Simulation summary

crystal  symmetry  system  theory  remark  result
(100) Fe₂B₇ surface  Pbam  outermost layer FeB₃, subsurface 2 B  r²SCAN  -  local magnetic moment of the topmost Fe atoms 2.12 μB
(001) Rb₂CoF₄ surface  I4/mmm  outermost layer RbF, subsurface CoF₂  r2SCAN+U  -  isotropic surface stress f (tensile positive) 0.3 N/m
AlN  -  Co interstitial defect (Coᵢ)  HSE  -  (0/-) thermodynamic transition level above the valence band edge 4.91 eV; (0/-) thermodynamic transition level below the conduction band edge 0.69 eV
wurtzite GaN  P63mc  Be on Ga's site next to Ge on Ga's site  r²SCAN  -  lowest obtained energy ΔE_min at 4.5 Å defect spacing and charge 0, measured from the closest-pair configuration 0.14 eV
Ga₂TaNb₂S₆  R32  -  r2SCAN+rVV10  -  relaxation strain of the exfoliated layer 0.0 %; interlayer distance in the bulk crystal 7.83 Å; shortest interlayer contact distance d_min 3.49 Å
(101̄) TeSeO surface  P2₁/m  outermost layer Te, subsurface O  r2SCAN+rVV10  -  isotropic surface stress f (tensile positive) -0.1 N/m
(100) sillenite-type Bi₁₂SiO₂₀ surface  -  outermost layer 2 O, subsurface 4 Bi, from the bulk band edges  r²SCAN  -  electron affinity (EA) 2.64 eV
half-Heusler YNiSb  -  missing Y atom (VY), in the growth environment that most promotes this defect  r2SCAN with HSE06 band edges  -  defect formation energy at the valence band maximum (q = 0) 2.12 eV; defect formation energy at the valence band maximum (q = -1) 2.25 eV; defect formation energy at the valence band maximum (q = -2) 2.55 eV; defect formation energy at the valence band maximum (q = -3) 3.00 eV
(001) K₂PbO₂ surface  P1̄  outermost layer K, subsurface Pb, from the bulk band edges  r²SCAN  -  IP 3.05 eV
CaFe2O4-type CaCo₂O₄  -  Ca on the Co site (CaCo), Wyckoff position 4c at (0.06, 0.25, 0.39), growth conditions giving the defect its lowest formation energy  r2SCAN with HSE06 band edges  further charges may be stable  defect formation energy at the valence band maximum (q = 0) 3.63 eV; defect formation energy at the valence band maximum (q = -1) 4.05 eV
CaSb₂O₄  C2/m  -  r2SCAN+rVV10  -  E above hull 16 meV/atom; atomisation energy per atom 4.81 eV atom⁻¹; ρ_calc 5.04 g/cm3; formation energy E_f calculated with spin–orbit coupling (SOC) -2.053 eV atom⁻¹
Y₀.₃₆₇In₀.₆₃₃N  P6₃mc  randomly mixed alloy  HSE  -  calculated band-gap energy (incl. SOC) 1.81 eV
(101̄) Ca₄Ir₈As₇ surface  P2₁/m  outermost layer a half layer of As, subsurface CaIr  r²SCAN  -  work function 3.79 eV
(010) Sr₃CaO₄ surface  Cmmm  outermost layer Sr₂O₂, subsurface SrCaO₂, from the bulk band edges  r²SCAN  -  electron affinity (EA) -0.14 eV
SrMn2As2  I4/mmm  (101) surface, ending in As over Mn  r²SCAN  -  local magnetic moment of the topmost Mn atoms 4.02 μB
Ba₂CaC₆O₆N₆  R3̄  neutral missing Ba atom (VBa), Ba-rich limit  r²SCAN  -  defect formation energy 10.96 eV